{"formula": "self-trapped holes (a peroxide at charge +2) in amorphous Ga-Zn oxide (Ga:Zn = 1:1)", "case": "on atoms within a few Å of an O site at the top of the valence band, originally bonded to Ga at 1.81 Å, Zn at 1.88 Å, Zn at 1.96 Å", "xc": "DD-PBE0", "remark": "a learned potential made the glass; not checked against measurements, and a related check on crystals missed; one site in one model; includes a lasting rearrangement of the glass", "transition level below conduction band (+2/0) [eV]": 2.86, "transition level above valence band (+2/0) [eV]": 1.58}
{"formula": "α-quartz SiO2(10-10) with 7.6 vicinal silanols per nm²", "case": "band of the Si-O stretch of OH bonded to Si (mixed with the motion of the slab's own bonds; the higher in wavenumber of 2 such; 5 modes per cell), 1.3 nm² cell", "xc": "rev-vdW-DF2", "mean length of the stretching bonds [Å]": 1.630}